Computed values

1. InAg<sub>6</sub>V in #123: PBEsol (remark: not the ground state) DOS near E<sub>F</sub> (about ±0.2 eV) 0.547 states/eV per atom, spin polarisation in the vicinity of the Fermi level 24.15 %, Voigt–Reuss–Hill shear modulus 31.46 GPa, isotropic Young's modulus in the Voigt–Reuss–Hill (VRH) scheme 86.25 GPa, elastic stiffness coefficient c<sub>11</sub> 133.8 GPa, elastic stiffness coefficient c<sub>12</sub> 96.37 GPa
2. MoZr<sub>2</sub>Si<sub>2</sub> in #127, +1.8% shear strain between [110] and [001]: r2SCAN DOS near E<sub>F</sub> (about ±0.2 eV) 0.340 states/eV per atom, strain energy 2.400 meV per atom, shear stress σ<sub>s</sub> 2.486 GPa
3. ZrSn<sub>2</sub>S<sub>4</sub>Te<sub>2</sub> in #164, at 6 GPa: r²SCAN+rVV10 DOS near E<sub>F</sub> (about ±0.2 eV) 0.273 states/eV per atom
4. SnAlCu<sub>6</sub> in #187: GAM DOS near E<sub>F</sub> (about ±0.2 eV) 0.316 states/eV per atom